First-principles data

When Sn2PSe2 [R-3m, #166] is calculated with DFT (LDA), the theoretical band gap is 0.0 eV.
When Ag3TlGa2S6 [I-4, #82] (with the lattice vectors of Ag3TlGa2Se6) is calculated with DFT (r2SCAN), the bulk modulus B0 is 29 GPa.
We ran r2SCAN+D3(BJ) on H4Hg2As2BrCl [Pmm2, #25] and found that its ρ is 5.302 g/cc, its average nearest-neighbor distance is 1.909 Å, its lattice parameter along the a axis is 4.512 Å, its b lattice parameter is 7.661 Å, its cell parameter along the c axis is 6.075 Å and its mean As-site bond distance (CN = 2) is 1.505 Å.
When Ho2CN2O2 [P-3m1, #164] is calculated with DFT (PBEsol) (remark: doubtful), the harmonic mean of the directional hole effective masses is 7.429 m_0.